Relaxed structures from a DFT study of these cases:
- an N dangling bond (backed by two Si) with added F near the interface of Si3N4 on Si(001)
- an N dangling bond (backed by two Si) near the interface of Si3N4 on Si(001)

They can include metastable forms and reference structures, such as a clean host or a free molecule. Learned potentials proposed many of the starting structures, and made any amorphous part.

A periodic cell (FH17N72Si163), relaxed in r2SCAN:
253
Lattice="11.5491 0 0 0 11.5491 0 0.5542 0.4135 28.1478" pbc="T T T"
N 6.86 3.53 0.036
N 11.402 5.032 0.091
Si 6.552 8.952 0.05
N 6.553 10.64 0.128
H 0.112 5.993 0.28
N 4.038 3.94 0.464
N 4.156 0.226 0.578
Si 9.712 0.461 0.803
Si 9.925 4.56 0.982
Si 9.713 8.469 0.976
Si 2.481 3.465 1.147
Si 5.638 3.801 1.218
Si 2.548 11.523 1.243
Si 2.81 7.728 1.331
Si 5.644 11.418 1.418
Si 5.204 7.834 1.55
Si 9.968 2.372 2.223
Si 2.124 5.667 2.348
Si 9.768 6.392 2.379
Si 5.883 5.81 2.512
Si 9.63 10.208 2.487
Si 5.99 1.92 2.582
Si 2.162 9.64 2.58
Si 2.267 1.81 2.708
Si 5.714 9.679 2.933
Si 8.035 2.165 3.728
Si 0.183 6.058 3.705
Si 0.201 2.151 3.793
Si 7.872 6.052 3.774
Si 0.098 9.886 3.771
Si 3.965 5.774 3.892
Si 7.823 9.851 3.956
Si 4.144 1.933 4.06
Si 3.838 9.736 4.224
Si 0.182 4.112 5.114
Si 7.928 4.082 5.12
Si 0.167 7.929 5.145
Si 0.165 0.226 5.198
Si 7.893 0.272 5.229
Si 7.852 7.888 5.244
Si 4.046 3.93 5.305
Si 3.948 7.702 5.322
Si 4.004 0.124 5.497
Si 9.828 4.062 6.52
Si 9.809 0.182 6.603
Si 2.062 4.034 6.567
Si 6.019 4.034 6.564
Si 2.02 7.849 6.617
Si 5.93 7.84 6.602
Si 9.809 7.862 6.556
Si 2.012 0.204 6.692
Si 6.012 0.188 6.688
Si 9.813 2.154 7.918
Si 9.814 5.952 7.939
Si 5.977 2.15 7.982
Si 2.039 2.156 7.989
Si 2.054 5.934 7.963
Si 5.968 5.934 7.962
Si 2.068 9.769 7.979
Si 5.972 9.757 7.977
Si 9.807 9.771 7.954
Si 4.009 2.157 9.297
Si 7.911 2.153 9.317
Si 11.712 5.934 9.34
Si 4.009 5.959 9.288
Si 7.888 5.951 9.313
Si 7.885 9.741 9.341
Si 4.02 9.776 9.309
Si 11.687 2.153 9.352
Si 11.717 9.747 9.355
Si 4.019 0.187 10.597
Si 7.894 0.186 10.602
Si 11.718 0.178 10.628
Si 4 4.072 10.683
Si 7.883 4.069 10.715
Si 11.717 4.063 10.745
Si 4.017 7.848 10.701
Si 7.875 7.821 10.741
Si 11.729 7.819 10.749
Si 5.954 0.225 11.921
Si 2.106 0.206 11.959
Si 5.918 4.087 12.042
Si 9.8 11.673 11.967
Si 2.113 4.082 12.099
Si 9.798 4.074 12.092
Si 2.122 7.832 12.123
Si 5.922 7.83 12.101
Si 9.799 7.785 12.11
Si 5.888 2.129 13.312
Si 9.808 2.061 13.266
Si 2.079 9.857 13.332
Si 5.985 9.872 13.275
Si 2.149 2.104 13.354
Si 9.8 9.76 13.354
Si 2.145 5.932 13.604
Si 5.887 5.913 13.559
Si 9.806 5.919 13.595
Si 7.858 2.02 14.53
Si 11.729 2.025 14.591
Si 4.056 10.023 14.569
Si 7.869 9.738 14.678
Si 11.712 9.78 14.714
Si 4.033 2.195 14.788
Si 7.816 5.846 14.922
Si 11.766 5.927 14.989
Si 4.034 5.927 15.113
Si 7.857 11.719 15.924
Si 4.136 8.221 15.967
Si 11.646 11.728 16.018
Si 4.023 0.282 16.122
Si 7.878 3.741 16.078
Si 11.726 3.791 16.096
Si 7.782 7.865 16.15
Si 11.845 7.981 16.246
Si 4.007 3.805 16.571
H 9.612 9.786 17.14
Si 9.689 0.674 17.289
Si 9.808 3.15 17.284
Si 9.749 8.298 17.319
Si 2.374 8.677 17.384
Si 6.037 11.699 17.388
Si 2.001 11.787 17.389
Si 5.919 8.527 17.466
Si 6.185 3.216 17.644
Si 1.821 3.304 17.726
N 6.083 10.131 18.181
N 2.121 10.247 18.241
N 6.292 1.548 18.456
N 1.641 1.637 18.476
N 2.798 7.398 18.504
N 5.675 7.374 18.745
H 6.414 6.681 18.826
N 9.821 3.992 18.876
N 6.668 4.332 18.947
N 1.352 4.517 18.936
H 11.609 7.177 18.882
H 6.814 10.096 18.903
N 4.036 5.089 19.436
Si 4.196 6.822 19.398
N 11.149 9.881 19.432
Si 9.947 11.147 19.405
Si 1.389 7.318 19.506
Si 9.842 8.709 19.63
Si 8.243 4.062 19.674
Si 11.35 4.242 19.758
Si 1.263 10.141 19.781
Si 0.801 1.361 20.046
N 8.771 10.075 20.14
N 10.689 0.867 20.221
Si 6.43 1.68 20.216
Si 5.388 4.296 20.189
Si 2.486 4.885 20.26
H 10.065 1.649 20.39
N 1.715 8.721 20.481
N 7.839 2.613 20.615
N 5.121 2.701 20.699
N 0.524 2.919 20.658
N 1.754 6.325 20.801
N 1.61 11.527 20.799
H 3.996 10.209 20.89
N 9.296 7.751 20.991
H 6.145 8.667 21.032
N 8.41 5.042 21.093
N 4.165 7.164 21.181
N 10.968 5.058 21.271
N 6.002 0.556 21.505
Si 2.583 7.717 21.514
H 6.529 5.791 21.606
Si 8.363 9.21 21.608
N 5.796 5.096 21.669
Si 9.617 6.145 21.68
N 6.634 9.216 21.739
N 3.101 4.372 21.813
N 3.996 10.387 21.896
Si 11.261 3.475 22.043
Si 8.312 3.58 21.996
Si 4.895 1.791 22.153
Si 4.297 5.701 22.207
Si 2.66 11.472 22.227
Si 5.709 10.567 22.292
N 3.181 1.573 22.356
N 9.796 2.768 22.383
F 11.602 9.231 22.57
Si 2.514 3.101 22.832
H 11.031 11.53 22.824
N 11.256 7.88 23.005
N 2.394 8.068 23.103
N 0.83 3.033 23.22
N 8.955 9.519 23.261
N 9.322 6.393 23.434
N 8.001 3.793 23.71
N 5.447 2.027 23.815
N 2.112 10.859 23.815
N 10.884 11.564 23.832
N 8.224 0.933 23.86
Si 9.117 2.398 23.903
N 4.226 5.945 23.913
Si 1.114 7.402 23.936
Si 9.77 8.063 23.866
N 6.051 10.816 24.005
N 1.357 5.765 24.087
Si 9.235 11.079 24.193
H 4.415 7.914 24.259
Si 2.655 9.256 24.291
Si 6.59 0.874 24.446
N 3.091 3.522 24.372
Si 8.398 5.301 24.49
H 0.609 5.258 24.557
Si 2.837 5.193 24.74
N 4.281 8.823 24.693
Si 11.987 2.741 24.842
Si 0.803 11.546 24.778
N 7.056 6.293 24.881
Si 5.503 5.635 25.013
N 10.281 2.51 25.079
Si 4.474 2.789 25.068
N 1.373 8.442 25.294
Si 5.544 9.766 25.286
N 1.296 1.488 25.543
N 10.087 8.398 25.568
N 5.245 4.135 25.789
N 11.948 4.086 25.903
N 8.814 10.841 25.87
N 9.116 4.874 26.023
N 6.578 1.006 26.19
N 11.897 10.714 26.151
N 3.929 1.73 26.318
Si 10.311 3.715 26.261
N 6.98 8.837 26.284
Si 11.655 9.04 26.265
Si 6.775 7.072 26.442
Si 8.81 9.231 26.368
N 2.817 5.337 26.481
N 4.749 10.576 26.529
N 5.199 6.516 26.562
Si 2.31 1.718 26.944
Si 5.039 0.631 27.004
H 4.024 10.044 26.991
Si 8.001 11.942 27.039
Si 4.446 5.061 27.067
Si 1.42 4.577 27.16
H 10.279 3.253 27.645
Si 8.585 5.082 27.69
N 7.793 6.582 27.69
Si 11.999 11.079 27.829
N 9.031 1.335 27.908
N 2.06 3.185 27.94
H 2.983 8.323 28.047
N 11.599 9.246 28.03
N 2.039 11.885 28
H 7.756 2.976 28.132
H 8.381 7.313 28.08
N 8.835 9.001 28.075

A periodic cell (FH17N72Si163), relaxed in r2SCAN:
253
Lattice="11.5491 0 0 0 11.5491 0 0.5542 0.4135 28.1478" pbc="T T T"
N 6.854 3.514 0.021
Si 6.582 8.921 0.01
N 11.407 5.019 0.073
N 6.576 10.609 0.118
H 0.055 6.009 0.177
N 4.028 3.956 0.438
N 4.166 0.192 0.559
Si 9.717 0.462 0.796
Si 9.935 4.546 0.973
Si 9.73 8.474 0.975
Si 2.472 3.472 1.123
Si 5.627 3.796 1.197
Si 2.553 11.508 1.225
Si 2.815 7.72 1.307
Si 5.655 11.391 1.4
Si 5.216 7.826 1.526
Si 9.967 2.366 2.22
Si 2.123 5.667 2.335
Si 9.773 6.385 2.367
Si 5.882 5.802 2.499
Si 9.617 10.209 2.487
Si 5.984 1.908 2.56
Si 2.159 9.628 2.564
Si 2.272 1.807 2.682
Si 5.716 9.662 2.922
Si 8.027 2.163 3.717
Si 0.184 6.051 3.697
Si 0.207 2.143 3.781
Si 7.873 6.045 3.762
Si 0.094 9.88 3.76
Si 3.964 5.768 3.88
Si 4.143 1.927 4.045
Si 7.817 9.847 3.956
Si 3.836 9.73 4.209
Si 0.184 4.104 5.107
Si 7.925 4.078 5.113
Si 0.164 7.924 5.138
Si 0.165 0.219 5.189
Si 7.885 0.271 5.223
Si 7.85 7.881 5.238
Si 4.047 3.924 5.295
Si 3.947 7.697 5.312
Si 4.001 0.118 5.484
Si 9.826 4.055 6.513
Si 9.806 0.18 6.594
Si 2.064 4.028 6.561
Si 6.017 4.03 6.56
Si 2.019 7.846 6.61
Si 5.927 7.837 6.597
Si 9.807 7.858 6.55
Si 2.012 0.2 6.686
Si 6.006 0.187 6.682
Si 9.809 2.149 7.916
Si 9.811 5.947 7.933
Si 9.802 9.77 7.948
Si 5.974 2.146 7.981
Si 2.039 2.151 7.985
Si 2.053 5.931 7.958
Si 5.964 5.932 7.958
Si 2.065 9.766 7.975
Si 5.968 9.757 7.973
Si 7.907 2.147 9.319
Si 4.007 2.154 9.299
Si 11.685 2.151 9.348
Si 11.709 5.932 9.335
Si 4.007 5.957 9.287
Si 7.886 5.95 9.309
Si 7.881 9.743 9.34
Si 4.017 9.775 9.308
Si 11.713 9.748 9.352
Si 4.016 0.185 10.602
Si 7.888 0.183 10.613
Si 11.714 0.178 10.629
Si 4 4.071 10.683
Si 7.88 4.069 10.712
Si 11.714 4.062 10.742
Si 4.014 7.847 10.701
Si 7.871 7.821 10.738
Si 11.723 7.818 10.745
Si 5.946 0.219 11.937
Si 2.101 0.207 11.964
Si 5.918 4.088 12.045
Si 9.8 11.677 11.976
Si 2.111 4.081 12.096
Si 9.795 4.075 12.09
Si 2.115 7.832 12.121
Si 5.919 7.83 12.102
Si 9.794 7.788 12.11
Si 5.886 2.132 13.318
Si 9.802 2.069 13.274
Si 2.07 9.854 13.334
Si 5.975 9.863 13.295
Si 2.142 2.109 13.358
Si 9.805 9.761 13.361
Si 2.139 5.931 13.6
Si 5.888 5.916 13.563
Si 9.802 5.92 13.594
Si 7.852 2.022 14.544
Si 11.724 2.04 14.601
Si 4.037 10.009 14.585
Si 7.875 9.742 14.684
Si 11.714 9.773 14.73
Si 4.027 2.205 14.791
Si 7.816 5.847 14.93
Si 11.762 5.925 14.986
Si 4.028 5.934 15.11
Si 7.859 11.718 15.94
Si 4.116 8.212 15.999
Si 11.639 11.736 16.014
Si 4.021 0.287 16.111
Si 7.858 3.743 16.096
Si 11.707 3.805 16.115
Si 7.806 7.872 16.155
Si 11.859 7.962 16.259
Si 3.989 3.83 16.568
H 9.662 9.771 17.17
Si 9.695 0.663 17.308
Si 9.787 3.148 17.3
Si 9.779 8.28 17.335
Si 2 0.269 17.365
Si 5.934 8.529 17.448
Si 2.349 8.644 17.432
Si 6.025 11.699 17.387
Si 6.148 3.229 17.657
Si 1.813 3.367 17.746
N 6.079 10.13 18.192
N 2.126 10.273 18.217
N 6.247 1.551 18.46
N 1.65 1.676 18.464
N 2.779 7.415 18.625
N 5.694 7.357 18.707
H 6.417 6.646 18.775
N 9.785 3.998 18.891
H 6.854 10.098 18.868
N 6.619 4.328 18.978
N 1.329 4.594 18.966
H 11.728 7.42 19.156
Si 4.226 6.861 19.413
Si 9.989 11.123 19.421
N 3.988 5.151 19.523
N 11.209 9.867 19.479
Si 9.897 8.678 19.639
Si 8.203 4.05 19.692
Si 11.317 4.264 19.76
Si 1.514 7.462 19.801
Si 1.315 10.208 19.77
Si 0.812 1.398 20.025
N 10.715 0.869 20.21
Si 6.393 1.678 20.211
Si 5.345 4.307 20.234
N 8.824 10.047 20.153
Si 2.419 4.937 20.331
H 10.075 1.639 20.373
N 7.813 2.584 20.622
N 0.515 2.944 20.635
N 1.975 8.911 20.561
N 5.103 2.7 20.736
H 4.111 10.542 20.805
N 1.646 11.592 20.792
H 6.278 8.742 20.925
N 1.639 6.338 21.04
N 9.295 7.707 20.969
N 8.375 5.012 21.118
N 4.228 7.278 21.154
N 10.929 5.038 21.291
N 5.927 0.513 21.482
H 6.537 5.782 21.626
Si 3.251 8.596 21.639
Si 8.445 9.175 21.63
N 5.763 5.134 21.685
Si 9.583 6.119 21.693
N 6.702 9.203 21.731
N 3.096 4.382 21.827
N 3.999 10.262 21.791
Si 11.252 3.441 22.039
Si 8.312 3.539 22.009
Si 4.897 1.782 22.188
Si 4.277 5.783 22.2
F 11.596 9.154 22.313
Si 5.806 10.541 22.311
Si 2.577 11.483 22.296
N 3.195 1.542 22.399
N 9.796 2.719 22.367
Si 1.3 6.933 22.689
Si 2.524 3.1 22.849
H 11.056 11.491 22.807
N 11.346 7.833 22.853
N 2.47 8.105 23.014
N 0.84 2.983 23.186
N 9.053 9.457 23.262
N 9.385 6.359 23.445
N 8.023 3.763 23.717
N 5.471 2.011 23.825
N 2.092 10.772 23.813
N 10.906 11.541 23.813
N 8.245 0.899 23.852
Si 9.142 2.363 23.908
N 1.407 5.766 23.895
N 4.226 5.965 23.902
Si 9.946 8.005 23.87
N 6.087 10.796 23.995
Si 9.274 11.039 24.191
H 4.449 7.85 24.274
N 3.107 3.533 24.372
H 0.57 5.524 24.411
Si 2.564 9.062 24.434
Si 6.618 0.859 24.457
Si 8.424 5.282 24.491
N 4.322 8.814 24.567
Si 2.812 5.229 24.705
Si 12.016 2.736 24.823
Si 0.807 11.508 24.791
N 7.072 6.269 24.853
Si 5.513 5.627 24.991
N 10.311 2.502 25.07
Si 4.482 2.788 25.075
Si 5.552 9.72 25.266
N 1.32 1.476 25.518
N 1.606 8.435 25.61
N 10.19 8.368 25.559
N 5.253 4.136 25.778
N 11.979 4.121 25.831
N 8.831 10.808 25.854
N 9.13 4.854 26.022
N 6.592 0.973 26.189
Si 10.354 3.725 26.238
N 11.83 10.725 26.163
N 3.944 1.714 26.31
N 7.012 8.815 26.259
Si 11.793 9.01 26.304
Si 8.887 9.191 26.337
N 2.811 5.355 26.441
Si 6.795 7.057 26.416
N 5.211 6.521 26.529
N 4.755 10.541 26.499
Si 2.317 1.712 26.931
H 3.945 10.054 26.866
Si 5.044 0.596 26.987
Si 4.437 5.079 27.039
Si 8.024 11.909 27.032
Si 1.423 4.588 27.12
H 10.368 3.253 27.622
Si 8.588 5.057 27.685
N 7.802 6.56 27.673
Si 11.992 11.077 27.831
N 9.041 1.328 27.889
N 2.062 3.194 27.905
H 8.402 7.29 28.049
H 2.978 8.304 28.027
N 8.868 8.971 28.047
N 2.041 11.887 27.988
H 7.746 2.958 28.118
N 11.63 9.268 28.077

A periodic cell (FH17N72Si163), relaxed in HSE06:
253
Lattice="11.5491 0 0 0 11.5491 0 0.5542 0.4135 28.1478" pbc="T T T"
N 6.859 3.515 0.029
Si 6.574 8.914 -0.001
N 11.412 5.001 0.084
N 6.561 10.601 0.114
H 0.037 5.997 0.158
N 4.031 3.963 0.438
N 4.159 0.188 0.558
Si 9.707 0.456 0.8
Si 9.937 4.537 0.974
Si 9.724 8.478 0.968
Si 2.479 3.474 1.121
Si 5.628 3.798 1.197
Si 2.549 11.509 1.223
Si 2.819 7.718 1.328
Si 5.646 11.384 1.397
Si 5.217 7.823 1.535
Si 9.962 2.36 2.22
Si 2.125 5.661 2.339
Si 9.777 6.383 2.362
Si 5.885 5.8 2.503
Si 9.617 10.207 2.489
Si 5.979 1.905 2.557
Si 2.163 9.632 2.572
Si 2.272 1.808 2.681
Si 5.715 9.661 2.925
Si 8.023 2.16 3.716
Si 0.185 6.048 3.698
Si 0.206 2.142 3.78
Si 7.877 6.044 3.762
Si 0.095 9.878 3.761
Si 3.965 5.767 3.881
Si 4.142 1.927 4.046
Si 7.817 9.846 3.958
Si 3.837 9.733 4.214
Si 0.182 4.102 5.107
Si 7.925 4.076 5.113
Si 0.166 7.922 5.138
Si 0.165 0.219 5.189
Si 7.886 0.271 5.224
Si 7.852 7.88 5.238
Si 4.048 3.924 5.297
Si 3.948 7.697 5.311
Si 4.002 0.121 5.488
Si 9.825 4.053 6.513
Si 9.807 0.18 6.595
Si 2.063 4.028 6.561
Si 6.019 4.03 6.56
Si 2.021 7.845 6.611
Si 5.928 7.837 6.596
Si 9.809 7.857 6.551
Si 2.011 0.201 6.687
Si 6.008 0.188 6.684
Si 9.809 2.147 7.917
Si 9.811 5.946 7.933
Si 9.803 9.769 7.949
Si 5.975 2.147 7.983
Si 2.039 2.152 7.987
Si 2.054 5.93 7.958
Si 5.965 5.932 7.958
Si 2.066 9.766 7.975
Si 5.97 9.756 7.973
Si 7.907 2.147 9.321
Si 4.008 2.154 9.299
Si 11.685 2.151 9.349
Si 7.886 5.95 9.31
Si 11.709 5.932 9.336
Si 4.008 5.957 9.287
Si 7.883 9.742 9.341
Si 4.018 9.774 9.309
Si 11.713 9.747 9.352
Si 4.017 0.185 10.602
Si 7.889 0.182 10.614
Si 11.714 0.178 10.629
Si 4.001 4.072 10.684
Si 7.881 4.069 10.713
Si 11.714 4.062 10.742
Si 4.015 7.846 10.702
Si 7.872 7.821 10.74
Si 11.724 7.818 10.746
Si 5.947 0.218 11.938
Si 2.101 0.207 11.963
Si 5.919 4.088 12.046
Si 9.801 11.678 11.977
Si 2.112 4.082 12.095
Si 9.795 4.077 12.091
Si 2.116 7.831 12.122
Si 5.92 7.829 12.105
Si 9.794 7.788 12.111
Si 5.887 2.131 13.319
Si 9.803 2.07 13.275
Si 2.07 9.855 13.333
Si 5.977 9.863 13.297
Si 2.143 2.109 13.357
Si 9.804 9.762 13.362
Si 2.139 5.93 13.601
Si 5.889 5.915 13.566
Si 9.802 5.921 13.596
Si 7.854 2.024 14.545
Si 11.724 2.043 14.601
Si 4.037 10.008 14.584
Si 7.876 9.744 14.688
Si 11.715 9.774 14.728
Si 4.027 2.203 14.79
Si 7.818 5.848 14.934
Si 11.762 5.926 14.987
Si 4.028 5.928 15.111
Si 7.862 11.723 15.942
Si 4.112 8.21 15.997
Si 11.642 11.738 16.011
Si 4.022 0.286 16.111
Si 7.856 3.74 16.101
Si 11.707 3.805 16.118
Si 7.81 7.875 16.157
Si 11.859 7.966 16.258
Si 3.987 3.825 16.567
H 9.669 9.791 17.165
Si 9.701 0.664 17.304
Si 9.787 3.145 17.304
Si 9.784 8.297 17.335
Si 2 0.271 17.363
Si 5.93 8.531 17.444
Si 2.346 8.647 17.433
Si 6.026 11.702 17.387
Si 6.146 3.222 17.664
Si 1.811 3.365 17.75
N 6.087 10.131 18.18
N 2.125 10.274 18.21
N 6.243 1.552 18.465
N 1.65 1.677 18.46
N 2.777 7.418 18.624
N 5.684 7.361 18.701
H 6.406 6.652 18.773
N 9.782 3.992 18.892
H 6.86 10.097 18.853
N 6.615 4.323 18.981
N 1.326 4.589 18.971
H 11.735 7.432 19.144
Si 4.22 6.863 19.414
Si 10 11.118 19.413
N 3.984 5.153 19.523
N 11.218 9.864 19.473
Si 9.906 8.68 19.642
Si 8.2 4.048 19.694
Si 11.315 4.258 19.761
Si 1.518 7.468 19.802
Si 1.321 10.211 19.764
Si 0.818 1.397 20.019
N 10.725 0.865 20.199
Si 6.389 1.688 20.215
Si 5.34 4.307 20.236
N 8.841 10.045 20.152
Si 2.416 4.944 20.33
H 10.087 1.631 20.381
N 7.809 2.591 20.627
N 0.514 2.94 20.634
N 1.983 8.918 20.559
N 5.099 2.702 20.743
H 4.112 10.543 20.811
N 1.655 11.594 20.785
H 6.286 8.749 20.93
N 1.636 6.344 21.041
N 9.303 7.711 20.971
N 8.377 5.014 21.117
N 4.224 7.279 21.152
N 10.928 5.032 21.291
N 5.924 0.52 21.484
H 6.538 5.776 21.624
Si 3.251 8.597 21.641
Si 8.455 9.178 21.629
N 5.758 5.139 21.68
Si 9.586 6.12 21.697
N 6.712 9.219 21.725
N 3.094 4.384 21.822
N 4.001 10.264 21.794
Si 11.251 3.438 22.037
Si 8.318 3.542 22.009
Si 4.895 1.782 22.193
Si 4.271 5.782 22.193
F 11.587 9.121 22.298
Si 5.807 10.547 22.312
Si 2.579 11.483 22.292
N 3.194 1.543 22.398
N 9.795 2.712 22.363
Si 1.302 6.933 22.693
Si 2.523 3.102 22.845
H 11.046 11.505 22.813
N 11.349 7.838 22.852
N 2.47 8.107 23.015
N 0.841 2.989 23.185
N 9.059 9.46 23.26
N 9.38 6.363 23.446
N 8.034 3.764 23.714
N 5.468 2.007 23.829
N 2.084 10.775 23.805
N 10.9 11.549 23.817
N 8.246 0.901 23.862
Si 9.147 2.363 23.907
N 1.414 5.764 23.896
N 4.226 5.962 23.898
Si 9.945 8.006 23.867
N 6.089 10.794 23.996
Si 9.272 11.039 24.196
H 4.436 7.857 24.281
N 3.106 3.527 24.369
H 0.582 5.512 24.412
Si 2.557 9.073 24.43
Si 6.617 0.856 24.461
Si 8.426 5.282 24.491
N 4.315 8.822 24.567
Si 2.818 5.222 24.703
Si 12.023 2.742 24.822
Si 0.803 11.515 24.789
N 7.07 6.259 24.86
Si 5.508 5.625 24.99
N 10.318 2.515 25.064
Si 4.478 2.78 25.075
Si 5.552 9.72 25.266
N 1.322 1.478 25.518
N 10.184 8.376 25.555
N 1.596 8.453 25.604
N 5.242 4.134 25.774
N 11.983 4.123 25.832
N 8.819 10.805 25.855
N 9.134 4.859 26.023
N 6.588 0.969 26.191
Si 10.359 3.731 26.238
N 11.821 10.737 26.161
N 3.943 1.706 26.31
N 7.008 8.809 26.259
Si 11.783 9.024 26.296
Si 8.88 9.19 26.336
N 2.811 5.352 26.439
Si 6.793 7.05 26.416
N 5.208 6.515 26.523
N 4.758 10.534 26.503
Si 2.319 1.709 26.932
H 3.947 10.047 26.862
Si 5.044 0.588 26.989
Si 4.435 5.074 27.036
Si 8.016 11.903 27.036
Si 1.428 4.581 27.122
H 10.36 3.243 27.621
Si 8.588 5.057 27.684
N 7.797 6.559 27.677
Si 11.983 11.082 27.83
N 9.03 1.317 27.898
N 2.073 3.192 27.905
H 8.398 7.292 28.044
H 2.981 8.302 28.049
N 8.86 8.967 28.044
N 2.031 11.89 27.992
H 7.75 2.96 28.126
N 11.617 9.28 28.068
